Calculated properties

- a free-standing (101) film of 3 cation layers cut from tetragonal (P42/nmc) Hf0.5Zr0.5O2, indexed on a 3.6 × 3.6 × 5.2 Å cell, Hf and Zr in alternate planes, in-plane lattice relaxed, with areas as cut, bare: r²SCAN on r²SCAN+rVV10 geometries (remark: not checked against measurements) surface energy (mean of both faces) 1.00 J/m2
- zircon (ZrSiO$_4$), (Va$_\text{O}$–Va$_\text{Si}$) defect complex, charge -1, spin 1/2, about C1 symmetry, nucleus: Zr with 8 O at 1.92 to 2.38 Å, 4.51 Å from the atom with the most spin: DD-PBE0 on HSE06 geometries (remark: this charge is never the stable one; the sign means little, as η is near 1) quadrupole coupling eQVzz/h of ⁹¹Zr 43.4 MHz
- clean (111)A surface of InP with 2×2 reconstruction, reaction Si2H6(g) → SiH3* + SiH3* (dissociative adsorption; SiH3 goes to the In atom and SiH3 to the P atom) at two bonded surface atoms (bare In and bare P), 1.80 nm² supercell: ωB97M-V//r²SCAN+rVV10 (remark: not checked against measurements) adsorption energy before reaction (negative if bound) -0.49 eV, reaction energy (from the separated reactants to the product) -0.58 eV
- α-cristobalite SiO2(101) with 4.9 single silanols per nm², reaction O-AlCl2* + N2H4 → O-AlCl(NHNH2)* + HCl (co-reactant's ligand exchange; following O-H* + AlCl3 → O-AlCl2* + HCl; the grafted Al is bonded to one O and one OH of the surface), 1.63 nm² cell: rev-vdW-DF2//r²SCAN+rVV10 (remark: not checked against measurements; includes a rearrangement of the surface) adsorption energy before reaction (negative if bound) -1.18 eV
- defect complex of an oxygen vacancy and an added selenium atom near the a-Al$_2$O$_3$/a-InGaZnO$_4$ heterointerface, depth in a-InGaZnO$_4$ = 0.2 Å, relative to interface 1: HISS (remark: one site in one model; not checked against measurements) binding energy (positive if bound) relative to a free Se atom (charge 0 before and after) 2.26 eV, binding energy (positive if bound) relative to a free Se atom (Fermi level at the CBM of amorphous InGaZnO4) 2.26 eV
- wurtzite Zn0.67Mg0.33O with Si on 4.17% of the cation sites and compensating vacancies on 4.17% of the cation sites, stress-free, one quasi-random Zn28Mg16Si2O48 cell: HSE06 on r²SCAN+rVV10 geometries (remark: this method missed its lab check) calculated band gap (counting any defect levels) 2.97 eV
- monoclinic HfO2 (P21/c), Ca on Hf's site next to interstitial Li, charge 0, spin 1/2, about C1 symmetry, nucleus: O with 3 Hf at 2.11 to 2.15 Å and 1 O at 2.29 Å, 2.29 Å from the atom with the most spin: DD-PBE0 on HSE06 geometries (remark: this charge is never the stable one) isotropic ¹⁷O hyperfine coupling a -54.3 MHz, axial ¹⁷O hyperfine coupling b (A∥ = a + 2b) -62.7 MHz, quadrupole coupling eQVzz/h of ¹⁷O -6.17 MHz, net spin on the atom (in its Voronoi cell) 0.385 electrons
- paraguanajuatite (Bi$_2$Se$_3$), In$_\text{Bi}$ center: r²SCAN+rVV10 with HSE06 band edges (remark: a further charge may be stable; this method missed its lab check) only stable charge 0.00 e
- PtS$_2$/Ga$_2$Te$_3$ heterobilayer with polar α-In$_2$Se$_3$-type Ga$_2$Te$_3$, (2×2)/(√3×√3)R30° supercell, polar layer strained to match, polarization pointing toward PtS$_2$ on its tetrahedral side: r²SCAN+rVV10 (remark: not checked against measurements; rough, as the gap is nearly or fully closed) conduction band offset (PtS2's edge minus the polar layer's) -0.352 eV, conduction band edge of PtS2 relative to the vacuum below the polar layer -5.279 eV
- BN (F-43m), Zn on B's site, charge +1, spin 1, about C3v symmetry, nucleus: B with 4 N at 1.54 to 1.57 Å, 1.54 Å from the atom with the most spin, mean of 6 alike: r²SCAN on HSE06 geometries quadrupole coupling eQVzz/h of ¹¹B 0.24 MHz, net spin on the atom (in its Voronoi cell) 0.000 electrons
- SiH$_3$CH$_3$* dissociation to CH$_3$* and SiH$_3$* on the Si-terminated NiSi$_2$(111) surface at a precoverage of 15.6 Ni nm⁻², supercell area of 1.15 nm²: harmonic transition-state theory on rev-vdW-DF2 (remark: this method missed its lab check on clean surfaces' barriers) log10 of the forward rate constant in s⁻¹ (200 °C) 4.4, log10 of the forward rate constant in s⁻¹ (300 °C) 5.8, log10 of the forward rate constant in s⁻¹ (400 °C) 6.9, log10 of the backward rate constant in s⁻¹ (300 °C, per site at unit coverages) 8.0, log10 of the reaction probability per collision from the gas (300 °C) 0.0
- hexagonal MoSi$_2$(10-11) surface (Si-terminated) containing one Sc-on-Mo point defect at a depth of 4.6 Å: BEEF-vdW on rescaled rev-vdW-DF2 geometries (remark: the same calculation in rev-vdW-DF2 missed its lab check on pure metals) substitution energy (Sc taken from solid Sc, Mo returned to solid Mo) 0.58 eV
- In-Ga-Zn oxide (amorphous, 2:2:1 metal atomic ratio), metal atom (of those within 4 Å) whose 1s level changes most at interstitial H (charge +1): HSE06 ΔSCF on r²SCAN geometries (remark: not checked against measurements; a learned potential made the glass; some sites include a lasting rearrangement of the glass) scatter (1σ) of the core-level Zn 2p binding-energy shift (over 11 sites where that is Zn) 0.31 eV
- third intermediate in the aqueous cleavage of the Ge-O bond of Ge(OGeH3)2(OH)-OGeH3 (a cluster model of GeO2) by acid hydrolysis with H3O⁺, 3 further explicit waters, etchant at 1 mol/L, associative path; at this point: adduct: ωB97M-V/SMD//B3LYP-D4 Ge-O Wiberg bond order (bond to the leaving group) 0.75, intrinsic atomic orbital charge on the central Ge 1.72 e, intrinsic atomic orbital charge on the leaving O -0.91 e
- titanium silicide Ti$_5$Si$_3$ (P6$_3$/mcm, hexagonal), Cd$_\text{Ti}$ center, lowest-energy inequivalent site: PBEsol on r²SCAN geometries (remark: not checked against measurements) solution energy (against bulk Cd and bulk Ti) 1.85 eV
- stibnite (Sb$_2$S$_3$), Cu$_\text{i}$ center: DD-RSH-CAM (remark: a lower state may be missing; less sure for a partly filled d or f shell; this method missed its lab check) transition level above valence band (+1/-1) 1.42 eV, transition level below conduction band (+1/-1) 0.39 eV
- In-Ga-Zn oxide (amorphous, 1:4:1 metal atomic ratio), Ga atom (bonded to 4 O at 1.82 to 1.89 Å) (the higher in coupling of 2 such), no defects, quench #6: r²SCAN with semicore states (remark: such values missed their lab check; a learned potential made the glass) quadrupole coupling C_Q of ⁷¹Ga -18.4 MHz
- a-InGaO (In:Ga = 2:1), O atom (neighbours Ga at 1.99 Å (which has 4 O), In at 2.16 Å (5 O), In at 2.20 Å (5 O), In at 2.28 Å (4 O); 3.99 Å from the defect) at an O vacancy (charge 0; the missing O was bonded to 3 In; nearest metals In at 1.7 Å, In at 2.0 Å, In at 2.2 Å, In at 3.2 Å and In at 3.3 Å), broadened by 1 eV, energy scale aligned to the experimental peak of ZnO: LAK with a full core hole on r²SCAN geometries (remark: such values missed their lab check; a learned potential made the glass) onset of the O K-edge absorption (where the cross-section reaches 0.25 Mb) 531.71 eV, centroid of the O K-edge absorption (over 528 to 548 eV) 538.11 eV, peak energy of the O K-edge absorption (1st of 2 peaks) 533.9 eV, peak energy of the O K-edge absorption (2nd of 2 peaks) 540.4 eV
- Hf$_2$Si$_2$O$_5$N$_2$ in non-crystalline form, reaction Si-O + HCl → Si-Cl + H-O of one molecule with one Si-O bond, at one representative 1.7 Å bond, attacked Si coordinated to 3 O and 1 N, leaving O coordinated to 2 Si and 1 Hf at 121° and 127° to that bond: r²SCAN+rVV10 (remark: a learned potential made the glass; other bonds change too; the molecule splits at another bond first) zero-point correction to the reaction energy (from the free gas and the empty glass) 0.15 eV
- AlI3 adsorbed on Al/Co-terminated CoAl(110) precovered with 3.3 PF3 per nm², 0.91 nm² cell: r²SCAN+rVV10//rev-vdW-DF2 (remark: the same calculation in rev-vdW-DF2 missed its lab check on clean surfaces; an adsorbed state may be short-lived; the slab's lower magnetic state isn't used) adsorption energy (negative if bound) -2.66 eV
- am-In$_2$O$_3$, In atom (bonded to 5 O; 2.52 Å from the defect) at an O vacancy with one H 2.6 Å away (charge -1; as H on metal; the missing O was bonded to 4 In; the metals nearest to the vacant site are In at 1.8 Å, In at 2.1 Å, In at 2.3 Å, In at 3.0 Å and In at 3.9 Å): HSE06 on r²SCAN geometries (remark: such values missed their lab check, which had only other elements; a learned potential made the glass; it may ionize in a larger cell; metals trap two of the electrons, and in HSE06 such forms are almost never as stable as charge +1) quadrupole coupling C_Q of ¹¹⁵In -198 MHz
- Ga- and F-doped o-Hf$_{0.5}$Zr$_{0.5}$O$_2$ (Pca2₁), Ga on 3.12% of cation sites and F on 1.56% of anion sites, zero stress, one Zr$_{16}$Hf$_{15}$GaO$_{63}$F special quasirandom structure (SQS): HSE (remark: not checked against measurements) Hill bulk modulus 205 GPa, Hill shear modulus 108 GPa
- dissociation of adsorbed CH$_3$CHCH$_2$ into CH$_2$CHCH$_2$* and H* on Al-terminated NiAl(100): rev-vdW-DF2 (remark: not checked against measurements) reaction energy (each species adsorbed separately) -0.33 eV
- Si–N bond-breaking reaction between OH⁻ and a cluster mimicking silicon nitride (Si(NH$_2$)$_3$-NH$_2$) under aqueous conditions, microsolvated by 4 extra waters, 1 mol/L etchant, associative route: PBE0-D3(BJ)/SMD//B3LYP-D4 (remark: this method missed its lab check; the change with temperature is unreliable; ωB97M-V's Si-N barriers are far below those from measured etch rates) log10 of the Eyring rate per bond in s⁻¹ (80 °C, 1 mol/L of etchant) 2.0